Calculated properties

At the DFT (r2SCAN) level, In substituting for Si in 3C-SiC in F-43m (1 in 16) (remark: doubtful) shows a ΔE_sub of 4.4 eV.
According to DFT (PBE), C1 Hf1 N3 Ti3 in R3m has a lattice constant a of 3.086 Å and a c lattice constant of 30.05 Å.
According to DFT (PBEsol), CoCu2 in P-3m1 has a ΔHf of 0.1 eV atom⁻¹.
According to DFT-LDA, CoAgCu in I4mm has a ΔHf of 0.3 eV atom⁻¹.
In experiments on AlN (wurtzite, P63mc), the electron affinity is 1.9 eV (298 K). According to DFT (PBE), a (112̄0)-oriented 2H-aluminium nitride surface (9.4 Å film) has an electron affinity χ of 2.9 eV.
At the DFT (PBE) level, a neutral Ge vacancy in GeSiO4 in I-4 (30-atom cell) shows a computed largest spacing between adjacent energy levels near the Fermi level of 3.070 eV and a computed HOMO-LUMO gap of 3.070 eV.
According to DFT (PBE), the C_N defect in Mo1 N2 Ti1 in P3̄m1 (1 in 18) has an electronic density of states near the Fermi level (within about 0.4 eV) of 0.390 states/eV per atom.
At the PET-MAD-S 1.6+D3(BJ) (machine-learned potential) level, a (112̄0)-oriented C2 Si1 Ti1 surface in R3m (9.5 Å film) shows a surface energy γ of 2.3 J/m2.
According to DFT (r2SCAN), a neutral H interstitial in zinc-blende GaN in F-43m (32-atom cell, Ga-rich) has an E_form of 3.2 eV.
According to DFT (r2SCAN), Al2 Cd1 Hg3 Pd2 in Pm (remark: doubtful: it includes the strain energy of another functional's geometry) has a ΔHf of -0.2 eV atom⁻¹.
At the DFT (PBE) level, a (1 0 0)-oriented Co4 Fe1 surface in C2/m (7.1 Å film) shows an electronic density of states near the Fermi level (within about 0.2 eV) of 0.966 states/eV per atom, a spin polarisation of the electronic states near the Fermi level of -66.95 % and a largest atomic spin magnetic moment of 2.706 μ_B.
Experiment gives ZrO2 (phase not stated) a mean surface energy of 0.6 J/m². According to rigid-ion Morse (force field), a (0 0 1)-oriented rutile-type zirconium(IV) oxide surface (8.1 Å film) has a surface energy γ of 3.0 J/m2.
At the MACE-MPA-0 (machine-learned potential) level, Zn3CdO4 in P-43m shows a ΔHf of -1.4 eV atom⁻¹.
At the DFT (PBE) level, the neutral Va_Ga defect (next to 8 Ga, 3 Nb and 1 Ta) in Ga6 Nb1 Ta1 in C2/m (24-atom cell) shows an avg. 1NN radial relaxation around the defect (+ outward, − inward) of -0.082 Å and a largest atomic shift in the host crystal of 0.193 Å.
According to DFT (PBE), a 2D sheet of Ge1 Se3 Sn1 Te1 has a ΔHf of -0.2 eV atom⁻¹.
At the SevenNet-0+D3(BJ) (machine-learned potential) level, the neutral Va_H defect in Al1 H1 Se2 in Pnma (32-atom cell, from the pure elements) shows an E_form of 0.4 eV.